Simulation summary

fully passivated Si(100)-2×1 with one NH2 on each dimer atom along one side of the row and one H on each along the other, band of the antisymmetric N-H stretch of NH2 bonded to Si (the higher in wavenumber of 2 such; one mode per cell) at the reacting site after the step N-H* + MoO2Cl2 → N-MoO2Cl* + HCl, cell covering 1.2 square nanometres by GGA-PBEsol (remark: not checked against measurements; the product may have lower forms; rough, from few k-points) -> I_IR per cell (in-plane, x + y) 44 km/mol
low-cristobalite SiO2(101) (single-silanol coverage: 4.9 nm⁻²), band of the Si-O stretch of OH bonded to Si (mixed with the bend of OH bonded to Si; motion of the slab's own bonds; 4 modes per cell) at the reacting site before the step O-H* + RuCp2 → O-Ru(C5H5)* + CpH, cell covering 1.6 square nanometres by rev-vdW-DF2 (remark: not checked against measurements) -> I_IR per cell (E ⊥ surface) 320 km/mol